r2SCAN predicts that an O atom (bonded to 3 In and 1 Ga; 2.95 Å from the defect) at an O vacancy holding one H (charge -1; as H on metal; the missing O was bonded to 4 In; nearest metals In at 2.0 Å, In at 2.2 Å, In at 2.4 Å, In at 2.6 Å and Ga at 3.4 Å) in amorphous indium-gallium oxide (2:1 In:Ga) (remark: not checked against measurements; a learned potential made the glass; it may ionize in a larger cell; metals trap two of the electrons, and in HSE06 such forms are almost never as stable as charge +1; includes a lasting rearrangement of the glass; without the cell's charged background, about 0.2 eV higher per unit of positive charge; with the core hole its sign may differ) has an initial-state O 1s binding-energy shift (relative to its element's mean in the defect-free film) of 0.32 eV and an initial-state O 1s binding-energy shift (relative to the same atom without the defect) of 0.05 eV.
r2SCAN gives an O atom (bonded to 1 Ga and 2 Zn; 3.42 Å from the defect) at an O vacancy holding one H (charge -1; as H on metal; the missing O was bonded to 3 Ga; nearest metals Ga at 1.5 Å, Ga at 1.9 Å, Ga at 2.0 Å, Zn at 2.5 Å and Zn at 3.4 Å) in amorphous gallium-zinc oxide (1:2 Ga:Zn) (remark: not checked against measurements; a learned potential made the glass; it may ionize in a larger cell; metals trap two of the electrons, and in HSE06 such forms are almost never as stable as charge +1; without the cell's charged background, about 0.2 eV higher per unit of positive charge; with the core hole its sign may differ) an initial-state O 1s binding-energy shift (relative to its element's mean in the defect-free film) of -0.30 eV and an initial-state O 1s binding-energy shift (relative to the same atom without the defect) of -0.29 eV.
r2SCAN predicts that an O atom (bonded to 2 In and 2 Ga; 2.33 Å from the defect) at interstitial H (charge +1; as a hydroxyl; nearest metals Ga at 2.5 Å, In at 2.7 Å, In at 2.7 Å, Ga at 2.8 Å and In at 3.1 Å) in amorphous indium-gallium oxide (1:1 In:Ga) (remark: not checked against measurements; a learned potential made the glass; without the cell's charged background, about 0.2 eV higher per unit of positive charge; with the core hole its sign may differ) has an initial-state O 1s binding-energy shift (relative to its element's mean in the defect-free film) of 0.01 eV and an initial-state O 1s binding-energy shift (relative to the same atom without the defect) of -0.10 eV.
r2SCAN gives an O atom (bonded to 4 In; 2.98 Å from the defect) at an O vacancy holding one H (charge +1; as H on metal; the missing O was bonded to 4 In; nearest metals In at 2.2 Å, In at 2.4 Å, In at 2.6 Å, In at 2.7 Å and Ga at 2.9 Å) in amorphous indium-gallium oxide (3:1 In:Ga) (remark: not checked against measurements; a learned potential made the glass; without the cell's charged background, about 0.2 eV higher per unit of positive charge; with the core hole its sign may differ) an initial-state O 1s binding-energy shift (relative to its element's mean in the defect-free film) of 0.18 eV and an initial-state O 1s binding-energy shift (relative to the same atom without the defect) of 0.04 eV.